Calculated properties

We ran LDA on IrCo in No. 166 (+1.6% [11-20] uniaxial strain, lateral dimensions fixed) (remark: not the ground state) and found that its computed VBM–CBM gap is 0.00 eV.